Computed values

* gas-phase reaction GaCl2(OCH2CF3) → GaCl2 + OCH2CF3: a collision-limit estimate on ωB97M-V//PBE0-D3(BJ) (remark: not checked against measurements) upper bound on log10(k∞/s⁻¹) at 200 °C -20.3, upper bound on log10(k∞/s⁻¹) at 300 °C -13.3, upper bound on log10(k∞/s⁻¹) at 400 °C -8.4
* gas-phase reaction PdF2 → PdF + F: a collision-limit estimate on r2SCAN-D4//PBE0-D3(BJ) (remark: not checked against measurements; spin-orbit coupling is treated only roughly; a ground state's spin is unsure) upper bound on log10(k∞/s⁻¹) at 200 °C -20.0, upper bound on log10(k∞/s⁻¹) at 300 °C -13.6, upper bound on log10(k∞/s⁻¹) at 400 °C -9.1